First-principles data

monoclinic HfO2 in P21/c, Al on Hf's site next to La on Hf's site, charge -1, spin 1/2, about C1 symmetry, nucleus: Hf with 7 O at 2.02 to 2.32 Å, 2.13 Å from the atom with the most spin / r2SCAN on HSE06 geometries (remark: this charge is never the stable one; the isotropic part lacks core polarization) / isotropic ¹⁷⁷Hf hyperfine coupling a -21.0 MHz / axial ¹⁷⁷Hf hyperfine coupling b (A∥ = a + 2b) -0.68 MHz
a-In–Ga–Zn–O with cation ratio In:Ga:Zn = 1:1:2, Ga atom (bonded to 4 O; 2.96 Å from the defect) at an O vacancy with one H 2.4 Å away (charge -1; as H on metal; the missing O was bonded to 1 In, 1 Ga and 2 Zn; the metals nearest to the vacant site are Zn at 1.5 Å, Zn at 1.6 Å, In at 2.0 Å, Ga at 3.0 Å and Ga at 3.6 Å) / HSE06 on r2SCAN geometries (remark: such values missed their lab check; a learned potential made the glass; it may ionize in a larger cell; metals trap two of the electrons, and in HSE06 such forms are almost never as stable as charge +1; includes a lasting rearrangement of the glass) / quadrupole coupling C_Q of ⁷¹Ga 33.8 MHz
vacant N site near the boundary between HfO2 and GaN(0001), depth 1.5 Å in the GaN, Ga-polar (0001) face against HfO2, interface 1 / HISS (remark: one site in one model; one charge is only metastable; the defect moves or rebonds away from this site; includes a wider rearrangement of the stack; the same calculation in HSE06 missed its lab check) / transition level above valence band of GaN (+1/0) 5.33 eV / transition level above valence band of GaN (+1/-1) 4.25 eV
BN in F-43m, V migration by the interstitial mechanism, path: the lowest for long-range travel, charge +2 / HSE06 (remark: a change of spin could lower the barrier; a rival form or path lies close; not checked against measurements) / lowest principal value of the saddle's elastic dipole less the ground state's orientation average (positive if it expands the crystal) -14.1 eV / middle principal value of the saddle's elastic dipole less the ground state's orientation average (positive if it expands the crystal) -1.4 eV / highest principal value of the saddle's elastic dipole less the ground state's orientation average (positive if it expands the crystal) 5.2 eV